InGaZnO₄ quenched into the amorphous state at 3 K ps⁻¹, O atom (bonded to 1 In, 2 Ga and 1 Zn; 2.99 Å from the defect) at an O vacancy holding one H (charge +1; as H on metal; the missing O was bonded to 3 Ga; nearest metals Ga at 1.6 Å, Ga at 2.1 Å, Ga at 2.7 Å, Ga at 2.8 Å and In at 3.3 Å) by DFT (r2SCAN) (remark: such values missed their lab check; a learned potential made the glass; includes a lasting rearrangement of the glass) -> quadrupole coupling C_Q of ¹⁷O -2.42 MHz, field-gradient asymmetry η 0.82